tetragonal La2RhAu3Zn4 [P-4m2, #115], neutral v_Au (5-fold site), 30-atom cell by HSE06 → DOS within ~0.4 eV of EF 0.480 states/eV per atom
YPd2Bi [P4/mmm] by MS0 → DOS within ~0.4 eV of EF 0.497 states/eV per atom